First-principles data

Mg₃Pt₂Au (P4/mmm, tetragonal) by vdW-DF-cx => density of states within about 0.4 eV of the Fermi level 0.254 states/eV per atom
PtNiSi (P4/nmm, tetragonal), silicon-site indium (In_Si), site fraction 1/8 by HSE03 => density of states within about 0.4 eV of the Fermi level 0.118 states/eV per atom
HfTiTa₂Pt₂S₁₂ (P1, triclinic) by BEEF-vdW => density of states within about 0.4 eV of the Fermi level 0.382 states/eV per atom
SnSi₃C (R3m, rhombohedral) by DFT (LDA) => density of states within about 0.4 eV of the Fermi level 0.158 states/eV per atom
HfZrN₂ (P-6m2, hexagonal) by HISS => density of states within about 0.4 eV of the Fermi level 0.197 states/eV per atom, shear modulus (Hill average) 182.4 GPa, Young's modulus (Hill average) 451.4 GPa, elastic constant C11 577.7 GPa, elastic constant C12 163.2 GPa, elastic constant C13 116.8 GPa
Ti₂PtAl₃ (Cmmm, orthorhombic), neutral platinum vacancy (V_Pt), supercell of 36 atoms by r2SCAN+SOC => density of states within about 0.4 eV of the Fermi level 0.627 states/eV per atom
Sn₇Ge₂Si₅ (Imm2, orthorhombic), tin-site gallium (Ga_Sn) (site 6 of 7), site fraction 1/14 by DFT-HSE06 => density of states within about 0.4 eV of the Fermi level 0.103 states/eV per atom
Ni₅GaBi (P4/mmm, tetragonal), neutral nickel antisite on the gallium site (Ni_Ga), supercell of 28 atoms by DFT-PBEsol => density of states within about 0.4 eV of the Fermi level 1.050 states/eV per atom, spin polarisation near the Fermi level -4.95 %, net spin moment of the cell 0.859 μB, largest spin moment on one atom 0.260 μB
MgZr₃Pt₂PdIn₂ (Cm, monoclinic) by DFT-PBEsol => density of states within about 0.4 eV of the Fermi level 0.518 states/eV per atom
OsO₂Br₂ (Fmmm, orthorhombic) by r2SCAN+D3(BJ) (remark: doubtful: the average over energy may be far from the value at the Fermi level itself, and can even change the other way) => density of states within about 0.4 eV of the Fermi level 0.674 states/eV per atom
RhPtNiAl₃ (P4mm, tetragonal), neutral aluminum antisite on the platinum site (Al_Pt), supercell of 24 atoms by DFT (LDA) => density of states within about 0.4 eV of the Fermi level 0.359 states/eV per atom
ZrTi₅O₈ (Cmmm, orthorhombic) by DFT-r2SCAN => density of states within about 0.4 eV of the Fermi level 0.390 states/eV per atom, energy of mixing from Ti3O4 and Zr3O4 in the I4/mmm structure 19.16 meV/atom
CaAuAl (P31m, trigonal) by MS2 => density of states within about 0.4 eV of the Fermi level 0.521 states/eV per atom
AgCuAu2Sn2 (C2/m) by rev-vdW-DF2 => density of states within about 0.4 eV of the Fermi level 0.311 states/eV per atom
Ni₆GeTe₂ (I4mm, tetragonal), tellurium-site selenium (Se_Te) (8-fold site), site fraction 1/8 by AM05 => density of states within about 0.4 eV of the Fermi level 0.683 states/eV per atom
Fe₄RhPd₄ (I4/mmm, tetragonal), neutral palladium antisite on the iron site (Pd_Fe), supercell of 27 atoms by DFT-PBEsol => density of states within about 0.4 eV of the Fermi level 0.980 states/eV per atom, spin polarisation near the Fermi level -37.55 %, net spin moment of the cell 37.99 μB, largest spin moment on one atom 3.012 μB
MoPt₁₂In₃ (P4/mmm, tetragonal) by WC => density of states within about 0.4 eV of the Fermi level 0.620 states/eV per atom
CaIrGa₄ (Pmma, orthorhombic), gallium-site germanium (Ge_Ga) (next to 2 Ca, 8 Ga and 2 Ir), site fraction 1/16 by DFT-HSE06 => density of states within about 0.4 eV of the Fermi level 0.161 states/eV per atom
Co₂PtNi₂Al₅ (P4mm, tetragonal), neutral platinum antisite on the aluminum site (Pt_Al) (next to 5 Al, 4 Ni and 4 Pt), supercell of 40 atoms by HISS => density of states within about 0.4 eV of the Fermi level 0.255 states/eV per atom
Sc3Pd12In (P4/mmm) by DFT-r2SCAN => density of states within about 0.4 eV of the Fermi level 0.645 states/eV per atom
CaRh₂Si₂ (I4/mmm, tetragonal), silicon-site gallium (Ga_Si), site fraction 1/10 by DFT-HSE06 => density of states within about 0.4 eV of the Fermi level 0.251 states/eV per atom
Ir₅Pd (P-3m1, trigonal) by DFT (LDA) => density of states within about 0.4 eV of the Fermi level 1.063 states/eV per atom
AgCu4Bi (F-43m), Pt substituting for Ag, 1 in 4 by MS-B86bl (remark: doubtful) => density of states within about 0.4 eV of the Fermi level 0.291 states/eV per atom
Ta₂Si (I4/mcm, tetragonal), tantalum-site aluminum (Al_Ta), site fraction 1/16 by HISS => density of states within about 0.4 eV of the Fermi level 0.379 states/eV per atom